First-principles data

Task: estimate the HISS + transition-state theory with a kT/h prefactor result for a regular Si-N bond at the nitrogen-treated SiO₂/4H-SiC interface, polar faces (0.3 Å into the amorphous SiO2 from interface 1, the Si face, (0001), of 4H-SiC against nitrided SiO2, total charge 0, reaction: among the atoms of Si-N + HCl, a step that breaks Si-C and Cl-H and forms Si-Cl, Si-C and N-H) (remark: one path at one site in one model; a more direct path may be much lower; more than one step, with one saddle converged; not checked against measurements).
Answer: log10 of the reverse-reaction rate per second with zero-point vibrational energy correction, 125 °C -8.6 and log10 of the reverse-reaction rate per second with zero-point vibrational energy correction, 400 °C 0.4

Q: What does HSE06 + transition-state theory with a kT/h prefactor give for an In dangling bond (backed by two As and two O) near the interface of Al2O3 on In-terminated InAs(001) (1.0 Å into the InAs from interface 1, the upper cation-terminated (001) face of InAs against Al2O3, total charge 0, reaction: In-H → bare In + H in a nearby bond) (remark: one path at one site in one model; the atom ends bonded to another, not bare; the bonds that change differ from those named; an end point may not be fully relaxed; more than one step, with one saddle converged; HSE06 and r2SCAN have different tops; not checked against measurements)?
A: The log10 of the reverse-reaction rate per second with zero-point vibrational energy correction, 125 °C is 2.8 and the log10 of the reverse-reaction rate per second with zero-point vibrational energy correction, 400 °C is 7.2.

Q: What does HSE06 + transition-state theory with a kT/h prefactor give for a silicon dangling bond back-bonded to three oxygen atoms near the interface of SiO₂ with Si(110) (4.3 Å into the amorphous SiO2 from interface 2, total charge 0, reaction: Si• + NH3 → Si-NH2 + H) (remark: one path at one site in one model; the bonds that change differ from those named; an end point may not be fully relaxed; not checked against measurements)?
A: The log10 of the reverse-reaction rate per second with zero-point vibrational energy correction, 125 °C is 7.8 and the log10 of the reverse-reaction rate per second with zero-point vibrational energy correction, 400 °C is 10.1.

Task: estimate the RPBE + transition-state theory with a kT/h prefactor result for a Ge dangling bond (backed by two Si and one Ge) near the interface of SiO2 on relaxed Si0.5Ge0.5(001) (0.5 Å into the Si0.5Ge0.5 from interface 2, total charge 0, reaction: Ge-H + NH3 → Ge-NH2 + H2) (remark: one path at one site in one model; an end point may not be fully relaxed; not checked against measurements).
Answer: log10 of the reverse-reaction rate per second with zero-point vibrational energy correction, 125 °C 10.6 and log10 of the reverse-reaction rate per second with zero-point vibrational energy correction, 400 °C 11.8

Task: estimate the r2SCAN+rVV10 + transition-state theory with a kT/h prefactor result for a Ge dangling bond backed by two Si and one Ge near the interface of SiO₂ on relaxed Si₀.₇₅Ge₀.₂₅(001) (1.4 Å into the Si0.75Ge0.25 from interface 1, total charge 0, reaction: Ge• + H2O → Ge-OH + H) (remark: one path at one site in one model; the released atom ends up bonded, not free; more than one step, with one saddle converged; the products have a lower arrangement; not checked against measurements).
Answer: log10 of the reverse-reaction rate per second with zero-point vibrational energy correction, 125 °C 3.5 and log10 of the reverse-reaction rate per second with zero-point vibrational energy correction, 400 °C 7.5

Task: estimate the HISS + transition-state theory with a kT/h prefactor result for a near-interface Ga dangling bond backed by three As, Al₂O₃ on In₀.₅Ga₀.₅As(110) (1.2 Å into the In0.5Ga0.5As from interface 1, the upper (110) face of In0.5Ga0.5As against Al2O3, total charge -1, reaction: Ga-H + H in a bond of the channel → bare Ga + H2) (remark: one path at one site in one model; the atom ends bonded to another, not bare; the bonds that change differ from those named; not checked against measurements).
Answer: log10 of the reverse-reaction rate per second with zero-point vibrational energy correction, 125 °C 0.8 and log10 of the reverse-reaction rate per second with zero-point vibrational energy correction, 400 °C 6.0

Task: estimate the r2SCAN + transition-state theory with a kT/h prefactor result for a near-interface N dangling bond back-bonded to two Si for Si₂N₂O on Si(001) (3.2 Å into the amorphous Si2N2O from interface 2, total charge 0, reaction: N• + H2 → N-H + H) (remark: one path at one site in one model; only one step of a longer route, starting from an intermediate; not checked against measurements).
Answer: log10 of the reverse-reaction rate per second with zero-point vibrational energy correction, 125 °C 5.4 and log10 of the reverse-reaction rate per second with zero-point vibrational energy correction, 400 °C 8.7

Q: What does RPBE + transition-state theory with a kT/h prefactor give for a Si dangling bond (backed by one Ge, one O and one Si) near the interface of HfO2/SiO2 on Si0.75Ge0.25(001) strained to Si (0.6 Å into the Si0.75Ge0.25 from interface 1, the upper (001) face of Si0.75Ge0.25 against SiO2, total charge 0, reaction: Si-H + H2S → Si-SH + H2) (remark: one path at one site in one model; an end point may not be fully relaxed; the products have a lower arrangement; not checked against measurements)?
A: The log10 of the reverse-reaction rate per second with zero-point vibrational energy correction, 125 °C is -14.6 and the log10 of the reverse-reaction rate per second with zero-point vibrational energy correction, 400 °C is -3.1.

Task: estimate the HSE06 + transition-state theory with a kT/h prefactor result for a regular O site near the Si₄O₅N₂/Si(001) interface (0.2 Å into the Si from interface 1, total charge +1, reaction: H in a bond of the channel → H on the interface's O) (remark: one path at one site in one model; an end point may not be fully relaxed; more than one step, with one saddle converged; not checked against measurements).
Answer: log10 of the reverse-reaction rate per second with zero-point vibrational energy correction, 125 °C 0.2 and log10 of the reverse-reaction rate per second with zero-point vibrational energy correction, 400 °C 5.7

Q: What does r2SCAN+rVV10 + transition-state theory with a kT/h prefactor give for a near-interface Ga dangling bond backed by three N, SiO₂ on the polar faces of GaN (0.7 Å into the GaN from interface 1, the Ga face, (0001), of GaN against SiO2, total charge 0, reaction: among the atoms of Ga-H + H′2, a step that breaks Ga-O, Ga-H and H-H and forms Ga-H and H-H) (remark: one path at one site in one model; a more direct path may be much lower; the products have a lower arrangement; not checked against measurements)?
A: The log10 of the reverse-reaction rate per second with zero-point vibrational energy correction, 125 °C is 10.6 and the log10 of the reverse-reaction rate per second with zero-point vibrational energy correction, 400 °C is 11.8.

Q: What does r2SCAN+rVV10 + transition-state theory with a kT/h prefactor give for a regular Al-O bond near the interface of amorphous Al2O3 on SnO(001) (0.4 Å into the amorphous Al2O3 from interface 1, total charge 0, reaction: Al-O + H2 → Al-H + H-O) (remark: one path at one site in one model; an end point may not be fully relaxed; may include a change elsewhere in the stack; the products have a lower arrangement; not checked against measurements)?
A: The log10 of the reverse-reaction rate per second with zero-point vibrational energy correction, 125 °C is 10.5 and the log10 of the reverse-reaction rate per second with zero-point vibrational energy correction, 400 °C is 11.7.

Q: What does HSE06 + transition-state theory with a kT/h prefactor give for a regular Si-O bond near the interface of SiO2 on relaxed Si0.25Ge0.75(001) (0.4 Å into the Si0.25Ge0.75 from interface 1, total charge 0, reaction: Si-O + H2 → Si-H + H-O) (remark: one path at one site in one model; the products have a lower arrangement; not checked against measurements)?
A: The log10 of the reverse-reaction rate per second with zero-point vibrational energy correction, 125 °C is 3.4 and the log10 of the reverse-reaction rate per second with zero-point vibrational energy correction, 400 °C is 7.5.